Computed values

formula	symmetry	theory	result
BiSn₂Te₂	#166	r2SCAN meta-GGA	plasmonic quality −ε1/ε2 at 350 nm 2.16; reflectance at 350 nm 79 %; transmittance of daylight through a film 10 nm thick 10 %; contrast of the reflectance between polarisations at 350 nm 0 points
Bi₂SnTe₂	#164	r2SCAN+rVV10	plasmonic quality −ε1/ε2 at 350 nm 1.50